Simulation summary

With HSE06 ΔSCF on r2SCAN+rVV10 geometries, we obtain for a Hf atom (in C5H7HfO2; bonded to 2 O and 5 C, and to O of the surface) of the adsorbed product of the step O-Hf(C5H5)(NMe2)(OH)* + H2O → O-Hf(C5H5)(OH)2* + HNMe2 (earlier: HfCp(NMe2)3 binds at O-H and loses NMe2 as HNMe2, then H2O replaces the grafted group's NMe2 with OH, releasing HNMe2) on OH-terminated α-cristobalite SiO2(101) bearing 4.9 single Si–OH groups per square nanometer (coverage 0.61 per nm²) (remark: not checked against measurements; the product may have lower forms; less sure for a transition metal in a compound) a Hf 4f7/2 XPS chemical shift relative to hafnium bonded to 3 N and 5 C in gaseous cyclopentadienyl tris(dimethylamino)hafnium of 1.94 eV. With r2SCAN ΔSCF on r2SCAN+rVV10 geometries, we obtain for a surface Hf atom (bonded to 6 O, and to N of the adsorbate; 3.2 Å below the adsorbate-free surface's top heavy atom) beside intact adsorbed SiMe2(NMe2)2 on amorphous HfO2 with 6.7 OH groups/nm² (coverage 0.84 per nm²) (remark: its lab check passed, but had no case like this; one small patch, and a learned potential made the glass; less sure for a transition metal in a compound) a Hf 4f7/2 CLS relative to the substrate component of 0.27 eV, a ΔBE_initial(Hf 4f7/2) vs. substrate peak of 0.27 eV and a ΔBE_final(Hf 4f7/2) vs. substrate peak of 0.00 eV.